Calculated properties

RPBE on rescaled rev-vdW-DF2 geometries run on layer of atomic F on the Si-terminated C49-TiSi2(021) surface, axes a < c < b, 4.9 F atoms/nm² (remark: the same calculation in rev-vdW-DF2 missed its lab check on pure metals; the real surface would probably be partly covered by its own adatoms) finished: average binding energy per F with μ_F = E(HF, g) − ½ E(H2, g), negative if exothermic = -1.04 eV
r2SCAN+rVV10 on rescaled rev-vdW-DF2 geometries run on layer of F adatoms on Co/Si-terminated CoSi2(110), fluorine coverage 9.9 nm⁻² (remark: the same calculation in rev-vdW-DF2 missed its lab check on pure metals; the layer reconstructs the surface, and other reconstructions may be lower; metastable, as a structure with a displaced host atom lies lower) finished: average binding energy per F with μ_F = E(HF, g) − ½ E(H2, g), negative if exothermic = -1.18 eV
BEEF-vdW on rescaled rev-vdW-DF2 geometries run on a layer of atomic F on the Si-terminated ZrSi2(021) surface, axes c < a < b, 4.9 F atoms/nm² (remark: the same calculation in rev-vdW-DF2 missed its lab check on pure metals) finished: average binding energy per F with μ_F = E(HF, g) − ½ E(H2, g), negative if exothermic = -1.30 eV